DFT results

When Nb3Si (I-4) is calculated with r2SCAN, the net magnetic moment is 0.00 μB per atom.
When RaPbO3 (No. 140) is calculated with r2SCAN, the net magnetic moment is 0.00 μB per atom.
We ran r2SCAN on Na4ReO5 (No. 2) and found that its net magnetic moment is 0.00 μB per atom.
When LiTi2O4 (No. 44) is calculated with r2SCAN, the net magnetic moment is 0.00 μB per atom.
When Ba4SrCo2N4 (No. 14) is calculated with r2SCAN, the net magnetic moment is 0.36 μB per atom.
When Y3Ga8C6 (P6/mmm) is calculated with rev-vdW-DF2, the net magnetic moment is 0.00 μB per atom.
When Ga2GeB2O8 (No. 14) is calculated with r2SCAN, the net magnetic moment is 0.00 μB per atom.
When HgSbP (No. 156) is calculated with rev-vdW-DF2, the net magnetic moment is 0.00 μB per atom.
We ran r2SCAN+rVV10 on LiSnBi3 (No. 166) and found that its net magnetic moment is 0.00 μB per atom.
We ran r2SCAN on BaO (No. 216) and found that its net magnetic moment is 0.00 μB per atom.
We ran r2SCAN on Sr2AgZn2V3O12 (No. 142) and found that its net magnetic moment is 0.00 μB per atom.
When LiCuRu4O8 (No. 216) is calculated with r2SCAN, the net magnetic moment is 0.43 μB per atom.
We ran r2SCAN on NaMg7Fe4H24 (No. 215) (remark: the magnetic order is undecided) and found that its net magnetic moment is 0.00 μB per atom.
When Ta3B8 (Fmmm) is calculated with r2SCAN, the net magnetic moment is 0.00 μB per atom.
When Cs5NiO2(O2)2 (No. 2) is calculated with r2SCAN+U (remark: the magnetic order is undecided), the net magnetic moment is 0.08 μB per atom.
We ran HSE06 on Gd2W3O12 (No. 230) (remark: the magnetic order is undecided) and found that its net magnetic moment is 0.00 μB per atom.